DFT results

Formula; Case; Functional; Remark; Result
hydroxylated m-ZrO2(-111) with 4.5 bridging OH/nm²; "reaction [C2H5O]* + Ru(tmm)(CO)3 → [C2H5O]Ru(tmm)(CO)2* + CO (Ru(tmm)(CO)3 = tricarbonyl(trimethylenemethane)ruthenium) at a full inhibitor layer of ethanol (bound by EtOH + OH* → C2H5O* + H2O; 4.5 per nm²), less one molecule per cell,, in-plane cell area 1.33 nm²"; rev-vdW-DF2//r2SCAN+rVV10; not checked against measurements; "ΔE_rxn (separated reactants → adsorbed products) 1.03 eV; ΔE_rxn (separated reactants → separated products) 1.08 eV"
amorphous SiO2 surface bearing 4.1 OH groups per nm²; reaction Mo(PhEt)2 → Mo(PhEt)* + PhEt (Mo(PhEt)2 = bis(ethylbenzene)molybdenum), 1.45 nm² surface unit cell, gas-phase pressure of 10 Pa; transition-state theory on optB88-vdW//r2SCAN+rVV10; "r2SCAN+rVV10 missed its lab check on sticking probabilities; a lower path may exist; from a constrained structure, not a true saddle; one patch of a glass that a learned potential made; the slab has a lower form; with estimated vibrations"; "log10 of the net rate per site in s⁻¹ at 150 °C, ignoring competing reactions -14.1; log10 of the net rate per site in s⁻¹ at 250 °C, ignoring competing reactions -10.7"
amorphous HfO2 with 6.7 OH per nm²; reaction Mo(cht)(CO)3 → Mo(cht)(CO)2* + CO (Mo(cht)(CO)3 = tricarbonyl(cycloheptatriene)molybdenum), 1.19 nm² cell; r2SCAN+rVV10; "this method missed its lab check on barriers; one patch of a glass that a learned potential made; the saddle may be that of another motion"; "activation energy Ea referenced to the adsorbed state 1.61 eV; transition-state energy referenced to the reactants at infinite separation 0.39 eV"
OH/H-terminated Si0.5Ge0.5(100) (Si-OH and Ge-H on every dimer, alternating from side to side along the row); reaction Ge-H* + Hf(NMe2)4 → Ge-Hf(NMe2)3* + HNMe2 (Hf(NMe2)4 = tetrakis(dimethylamido)hafnium), in-plane cell area 1.22 nm²; HSE06-D3(BJ)//r2SCAN+rVV10; "not checked against measurements; one random arrangement of the alloy"; "ΔE_rxn (separated reactants → adsorbed products) -1.51 eV; ΔE_rxn (separated reactants → separated products) -0.65 eV; energy of the separated products relative to the separated reactants, with surface annealing -0.82 eV; energy required to desorb the gaseous product 0.86 eV"
amorphous Ta2O5 surface bearing 4.7 OH groups per nm²; "reaction MoCl5 → MoCl4* + Cl* at a full inhibitor layer of acetylacetone (enol) (bound by Hacac + OH* → C5H7O2* + H2O; 3.1 per nm²), less one molecule per cell,, 1.27 nm² surface unit cell, gas-phase pressure of 10 Pa"; transition-state theory on HSE06-D3(BJ)//r2SCAN+rVV10; "not checked against measurements; a product has no bond to the surface, and might desorb; from a constrained structure, not a true saddle; one patch of a glass that a learned potential made; other bonds change too; the product can fall back, so it assumes a further step that takes 1 s; the reference layer relaxed to a lower form; the slab has a lower form; with estimated vibrations"; log10 of the net rate per site in s⁻¹ at 550 °C, ignoring competing reactions 0.5
bare W(110); "reaction [C6H6N]* + HfCp2Me2 → Me* + [C6H6N]Hf(C5H5)2Me* (HfCp2Me2 = bis(cyclopentadienyl)dimethylhafnium) at a full inhibitor layer of aniline (bound by aniline → C6H6N* + ½ H2; 2.7 per nm²), 1.48 nm² cell, gas at 10 Pa"; transition-state theory on r2SCAN+rVV10; "not checked against measurements; from a constrained structure, not a true saddle; its electronic state is in doubt; the product can fall back, so it assumes a further step that takes 1 s; with estimated vibrations"; "log10 of the net rate per site in s⁻¹ at 150 °C, ignoring competing reactions -1.3; log10 of the net rate per site in s⁻¹ at 250 °C, ignoring competing reactions -4.3; log10 of the net rate per site in s⁻¹ at 350 °C, ignoring competing reactions -6.3"
bare Mo(110); dimethylbis(methylcyclopentadienyl)hafnium adsorbed, 1.12 nm² cell; optB88-vdW//r2SCAN+rVV10; "not checked against measurements; the adsorbed molecule has a nearly broken bond"; molecular ΔE_ads (negative for binding) -1.82 eV
amorphous Al2O3 with no terminating surface groups; "tricarbonyl(trimethylenemethane)ruthenium adsorbed on a full inhibitor layer of (dimethylamino)trimethylsilane (bound by SiMe3(NMe2) → SiC4H12N* + CH3*; 0.9 per nm²), in-plane cell area 1.11 nm²"; HSE06-D3(BJ)//r2SCAN+rVV10; "not checked against measurements; one patch of a glass that a learned potential made"; molecular ΔE_ads (negative for binding) -1.01 eV
amorphous Si3N4, surface groups: 4.3 NH2/nm² + 4.3 NH/nm²; "H2O adsorbed on a full inhibitor layer of 2,2,6,6-tetramethyl-3,5-heptanedione (enol) (bound by Hthd + NH2* → C11H19O2* + NH3; 1.7 per nm²), in-plane cell area 1.16 nm²"; rev-vdW-DF2//r2SCAN+rVV10; "r2SCAN+rVV10 missed its lab check on layers' densities and losses; one patch of a glass that a learned potential made; the slab has a lower form"; molecular ΔE_ads (negative for binding) -0.31 eV
TiN(111), with a full layer of O in the places of the next N, and H on one O in three; "reaction Ru(C6H6)(chd) → C12H13Ru* + H* (by C-H scission; Ru(C6H6)(chd) = (benzene)(1,3-cyclohexadiene)ruthenium), 0.93 nm² cell, gas at 10 Pa"; transition-state theory on rev-vdW-DF2//r2SCAN+rVV10; "this method missed its lab check on sticking probabilities; a higher saddle may lie on the way; a structure isn't fully relaxed; other bonds change too; with estimated vibrations"; common logarithm of the forward reaction rate coefficient (per second, from the adsorbed state) at 250 °C -13.2
Ge(100)-(2×1):H with one H per dimer atom; reaction Ge-H* + MoOCl4 → Ge-MoOCl3* + HCl, 1.28 nm² surface unit cell, gas-phase pressure of 10 Pa; transition-state theory on r2SCAN+rVV10; "this method missed its lab check on sticking probabilities; an electron probably moves on adsorption; the path was followed in a higher electronic state; with estimated vibrations"; "log10 of the prefactor of the reaction from the adsorbed state in s⁻¹ at 250 °C 12.3; common logarithm of the forward reaction rate coefficient (per second, from the adsorbed state) at 250 °C 3.1"
clean Rh(111) surface; MoO2Cl2 adsorbed, 0.99 nm² surface unit cell, gas-phase pressure of 10 Pa; transition-state theory on r2SCAN+rVV10; r2SCAN+rVV10's magnetism here may be an artefact; log10 of the equilibrium fractional coverage by the intact molecule at 250 °C, ignoring reactions 0.0
clean Ru(0001) surface; "reaction Si(OH)(OtBu)3 → C12H27O4Si* + H* (by O-H scission; Si(OH)(OtBu)3 = tris(tert-butoxy)(hydroxy)silane) at a full inhibitor layer of (dimethylamino)trimethylsilane (bound by SiMe3(NMe2) → SiC5H14N* + ½ H2; 1.9 per nm²), less one molecule per cell,, in-plane cell area 1.57 nm²"; rev-vdW-DF2//r2SCAN+rVV10; "not checked against measurements; an unconfirmed saddle"; "transition-state energy referenced to the reactants at infinite separation -0.53 eV; activation energy Ea referenced to the adsorbed state 0.36 eV; ETS(inhibited) − ETS(uninhibited), each at its best site 0.34 eV"
clean (110) surface of NiAl; reaction Ru(tmm)(CO)3 → Ru(CO)3* + tmm* (Ru(tmm)(CO)3 = tricarbonyl(trimethylenemethane)ruthenium), in-plane cell area 0.92 nm²; rev-vdW-DF2//r2SCAN+rVV10; "r2SCAN+rVV10 missed its lab check on barriers; a higher saddle may lie on the way; the saddle covers only part of the step; the saddle may be that of another motion"; transition-state energy referenced to the reactants at infinite separation -0.67 eV
wurtzite CoO(0001) with 5.7 bridging OH per nm² (a model of cobalt's native oxide), carrying the product of Ru(tmm)(CO)3 → C7H5O3Ru* + H* (by C-H scission, and then H2O leaves to the gas, taking the surface's OH with it); H2 adsorbed, 1.40 nm² surface unit cell, gas-phase pressure of 10 Pa; transition-state theory on r2SCAN+rVV10; "not checked against measurements; the precursor's own reaction is doubtful"; log10 of the equilibrium fractional coverage by the intact molecule at 250 °C, ignoring reactions -5.9
amorphous InGaZnO4 surface bearing 6.9 OH groups per nm²; reaction O-H* + Hf(NEtMe)4 → O-Hf(NEtMe)3* + HNEtMe (Hf(NEtMe)4 = tetrakis(ethylmethylamido)hafnium), 2.33 nm² surface unit cell, gas-phase pressure of 10 Pa; transition-state theory on optB88-vdW//r2SCAN+rVV10; "r2SCAN+rVV10 missed its lab check on sticking probabilities; one patch of a glass that a learned potential made; other bonds change too; the slab has a lower form"; "log10 of the back-reaction rate constant in s⁻¹ at 250 °C 7.4; log10 of the reaction probability at 250 °C 0.0"
(0001)-oriented AlN (uppermost Al sites ¾ NH2, ¼ NH3) with N-bound MoOF3 left by HF elimination between MoOF4 and a surface N-H group; H2 adsorbed, 1.00 nm² surface unit cell, gas-phase pressure of 10 Pa; transition-state theory on HSE06-D3(BJ)//r2SCAN+rVV10; "not checked against measurements; the polar slab has an unscreened field; the precursor's own reaction is doubtful; the reference surface relaxed to a lower form"; log10 of the equilibrium fractional coverage by the intact molecule at 250 °C, ignoring reactions -7.9
hydroxylated hexagonal La2O3(0001), with 10.0 OH per nm²; reaction O-H* + MoO2Cl2 → O-MoOCl2(OH)*, 1.20 nm² cell, gas at 10 Pa; transition-state theory on rev-vdW-DF2//r2SCAN+rVV10; "this method missed its lab check on sticking probabilities; a higher saddle may lie on the way; includes a surface proton's move; other bonds change too; the saddle may be that of another motion; the slab has a lower form; the surface has many forms, and lower ones may exist; with estimated vibrations"; common logarithm of the forward reaction rate coefficient (per second, from the adsorbed state) at 250 °C 4.4
bare Cu(111); "reaction C4H7O2* + H2O → nPrCOOH + OH* at a full inhibitor layer of butanoic acid (bound by nPrCOOH → C4H7O2* + ½ H2; 6.1 per nm²), 1.48 nm² cell"; RPBE//r2SCAN+rVV10; r2SCAN+rVV10 missed its lab check on layers' densities and losses; "ΔE_rxn (separated reactants → adsorbed products) -0.26 eV; ΔE_rxn (separated reactants → separated products) -0.97 eV; energy of the separated products relative to the separated reactants, with surface annealing -1.77 eV; energy required to desorb the gaseous product -0.71 eV"
amorphous MoO3 with 4.1 OH/nm² (model of the native oxide on Mo); "reaction O-H* + Ru(EtCp)2 → O-Ru(EtCp)* + EtCpH (Ru(EtCp)2 = bis(ethylcyclopentadienyl)ruthenium) at a full inhibitor layer of pyridine (bound by pyridine → C5H4N* + H*; 2.0 per nm²), 1.46 nm² surface unit cell, gas-phase pressure of 10 Pa"; transition-state theory on rev-vdW-DF2//r2SCAN+rVV10; "not checked against measurements; a structure isn't fully relaxed; its electronic state is in doubt; one patch of a glass that a learned potential made; with estimated vibrations"; "Ea,des of the gaseous product at 250 °C (Arrhenius) 0.96 eV; log10 of the desorption rate constant of the gaseous product in s⁻¹ at 250 °C 9.4"
4H-SiC(0001), with one H on each top Si atom; MoF6 adsorbed, 0.98 nm² cell, gas at 10 Pa; transition-state theory on r2SCAN+rVV10; "not checked against measurements; an electron probably moves on adsorption; on the hexagonally stacked one of this polytype's two terraces"; log10 of the equilibrium fractional coverage by the intact molecule at 250 °C, ignoring reactions -9.7
ZnO(0001) (wurtzite, hydroxylated, bridging OH 5.6/nm²); tricarbonyl(2,3-dimethylbutadiene)ruthenium adsorbed, 1.08 nm² surface unit cell, gas-phase pressure of 10 Pa; transition-state theory on ωB97M-V//r2SCAN+rVV10; "not checked against measurements; a lower, reacted state exists; the polar slab has an unscreened field"; log10 of the equilibrium fractional coverage by the intact molecule at 250 °C, ignoring reactions -6.7
bare Co(0001); "reaction [C4H7O]* + MoO2Cl2 → Cl* + [C4H7O]MoO2Cl* at a full inhibitor layer of butanal (bound by butanal → C4H7O* + ½ H2; 6.1 per nm²), less one molecule per cell,, 1.47 nm² cell, gas at 10 Pa"; transition-state theory on r2SCAN+rVV10; "not checked against measurements; from a constrained structure, not a true saddle; the product can fall back, so it assumes a further step that takes 1 s; the reference layer relaxed to a lower form; the top may be a constrained point on the way into the layer; with estimated vibrations"; "log10 of the net rate per site in s⁻¹ at 250 °C, ignoring competing reactions -3.2; log10 of the net rate per site in s⁻¹ at 400 °C, ignoring competing reactions -5.5; log10 of the net rate per site in s⁻¹ at 550 °C, ignoring competing reactions -6.9"